{"compound": "amorphous Al2O3 surface with an OH density of 7.2 nm⁻²", "system": "WF6 adsorbed on a full inhibitor layer of aniline (bound by aniline + OH* → C6H6N* + H2O; 4.5 per nm²), 1.11 nm² supercell, gas pressure 10 Pa", "method": "transition-state theory on optB88-vdW//r2SCAN+rVV10", "remark": "not checked against measurements; one patch of a glass that a learned potential made; the slab has a lower form; with estimated vibrations", "log10 of the equilibrium fractional coverage by the intact molecule, ignoring reactions (400 °C)": -9.4}
{"compound": "TiN (100), bare", "system": "tetrakis(dimethylamido)zirconium adsorbed on a full inhibitor layer of bis(dimethylamino)dimethylsilane (bound by SiMe2(NMe2)2 → SiC4H12N* + C2H6N*; 1.1 per nm²), 1.78 nm² supercell, gas pressure 10 Pa", "method": "transition-state theory on rev-vdW-DF2//r2SCAN+rVV10", "remark": "not checked against measurements; with estimated vibrations", "log10 of the equilibrium fractional coverage by the intact molecule, ignoring reactions (250 °C)": -9.2}
{"compound": "amorphous HfO2 surface with an OH density of 6.7 nm⁻²", "system": "tetrakis(dimethylamido)hafnium adsorbed on a full inhibitor layer of butylphosphonic acid (bound by BuPO3H2 + OH* → PC4H10O3* + H2O; 3.3 per nm²), 1.19 nm² supercell, gas pressure 10 Pa", "method": "transition-state theory on ωB97M-V//r2SCAN+rVV10", "remark": "not checked against measurements; one patch of a glass that a learned potential made; with estimated vibrations", "log10 of the equilibrium fractional coverage by the intact molecule, ignoring reactions (250 °C)": -7.7}
{"compound": "amorphous Si3N4 with 4.3 NH2 and 4.3 NH per nm²", "system": "HfCl4 adsorbed on a full inhibitor layer of butanal (bound by butanal → C4H8O*; 0.9 per nm²), 1.16 nm² cell, gas at 10 Pa", "method": "transition-state theory on ωB97M-V//r2SCAN+rVV10", "remark": "not checked against measurements; one patch of a glass that a learned potential made; the slab has a lower form; with estimated vibrations", "log10 of the equilibrium fractional coverage by the intact molecule, ignoring reactions (250 °C)": 0.0}
{"compound": "clean ruthenium (0001) surface", "system": "dichlorobis(cyclopentadienyl)hafnium adsorbed on a full inhibitor layer of butanethiol (bound by BuSH → C4H9S* + ½ H2; 5.7 per nm²), 1.57 nm² supercell, gas pressure 10 Pa", "method": "transition-state theory on r2SCAN+rVV10", "remark": "not checked against measurements; with estimated vibrations", "log10 of the equilibrium fractional coverage by the intact molecule, ignoring reactions (250 °C)": -9.2}
{"compound": "amorphous SiO2 surface with an OH density of 4.1 nm⁻²", "system": "methanethiol adsorbed, 1.45 nm² supercell, gas pressure 10 Pa", "method": "transition-state theory on optB88-vdW//r2SCAN+rVV10", "remark": "not checked against measurements; one patch of a glass that a learned potential made; the slab has a lower form", "log10 of the equilibrium fractional coverage by the intact molecule, ignoring reactions (250 °C)": -4.5}
{"compound": "clean tungsten (110) surface", "system": "Mo(C6H6)2 adsorbed on a full inhibitor layer of acetic acid (bound by AcOH → C2H3O2* + ½ H2; 7.4 per nm²), less one molecule per cell,, 1.48 nm² supercell, gas pressure 10 Pa", "method": "transition-state theory on r2SCAN+rVV10", "remark": "not checked against measurements; a structure isn't fully relaxed; with estimated vibrations", "log10 of the equilibrium fractional coverage by the intact molecule, ignoring reactions (250 °C)": -9.5}
{"compound": "clean copper (111) surface", "system": "bis(cyclopentadienyl)cobalt adsorbed on a full inhibitor layer of acetic acid (bound by AcOH → C2H3O2* + ½ H2; 6.7 per nm²), 1.48 nm² supercell, gas pressure 10 Pa", "method": "transition-state theory on rev-vdW-DF2//r2SCAN+rVV10", "remark": "not checked against measurements; with estimated vibrations", "log10 of the equilibrium fractional coverage by the intact molecule, ignoring reactions (250 °C)": -9.1}
{"compound": "amorphous TiO2 surface with an OH density of 4.1 nm⁻²", "system": "bis(dimethylamino)dimethylsilane adsorbed, 1.46 nm² supercell, gas pressure 10 Pa", "method": "transition-state theory on HSE06-D3(BJ)//r2SCAN+rVV10", "remark": "not checked against measurements; one patch of a glass that a learned potential made", "log10 of the equilibrium fractional coverage by the intact molecule, ignoring reactions (250 °C)": -5.2}
{"compound": "model native oxide of Cu: Cu2O(100), bridging OH coverage 5.6 per nm²", "system": "MoCl5 adsorbed on a full inhibitor layer of bis(dimethylamino)dimethylsilane (bound by SiMe2(NMe2)2 + H* → SiC4H12N* + C2H7N; 1.4 per nm²), 1.43 nm² supercell, gas pressure 10 Pa", "method": "transition-state theory on optB88-vdW//r2SCAN+rVV10", "remark": "not checked against measurements; with estimated vibrations", "log10 of the equilibrium fractional coverage by the intact molecule, ignoring reactions (400 °C)": -0.1}
{"compound": "native oxide of Co metal (wurtzite CoO(0001) model, 5.7 bridging OH groups per nm²)", "system": "bis(ethylcyclopentadienyl)ruthenium adsorbed on a full inhibitor layer of acetic acid (bound by AcOH + OH* → C2H3O2* + H2O; 5.7 per nm²), 1.40 nm² supercell, gas pressure 10 Pa", "method": "transition-state theory on optB88-vdW//r2SCAN+rVV10", "remark": "not checked against measurements; this method nearly closes the oxide's gap; with estimated vibrations", "log10 of the equilibrium fractional coverage by the intact molecule, ignoring reactions (250 °C)": -7.2}
{"compound": "hydroxylated monoclinic ZrO2(-111), with 4.5 bridging OH per nm²", "system": "ethanol adsorbed, 1.33 nm² cell, gas at 10 Pa", "method": "transition-state theory on optB88-vdW//r2SCAN+rVV10", "remark": "not checked against measurements; includes a rearrangement of the surface", "log10 of the equilibrium fractional coverage by the intact molecule, ignoring reactions (250 °C)": -0.6}
{"compound": "4H-SiC(0001), with one H on each top Si atom", "system": "butanethiol adsorbed, 0.98 nm² cell, gas at 10 Pa", "method": "transition-state theory on r2SCAN+rVV10", "remark": "not checked against measurements; on the hexagonally stacked one of this polytype's two terraces", "log10 of the equilibrium fractional coverage by the intact molecule, ignoring reactions (250 °C)": -9.6}
{"compound": "amorphous Ta2O5 with 4.7 OH/nm², functionalized by O-H* + MoF6 → O-MoF5* + HF", "system": "H2 adsorbed, 1.27 nm² supercell, gas pressure 10 Pa", "method": "transition-state theory on optB88-vdW//r2SCAN+rVV10", "remark": "not checked against measurements; one patch of a glass that a learned potential made; the precursor's own reaction is doubtful; the slab has a lower form", "log10 of the equilibrium fractional coverage by the intact molecule, ignoring reactions (250 °C)": -7.6}
{"compound": "bare Mo(110)", "system": "1,3-diisopropylimidazol-2-ylidene adsorbed, 1.12 nm² cell, gas at 10 Pa", "method": "transition-state theory on optB88-vdW//r2SCAN+rVV10", "remark": "not checked against measurements", "log10 of the equilibrium fractional coverage by the intact molecule, ignoring reactions (250 °C)": 0.0}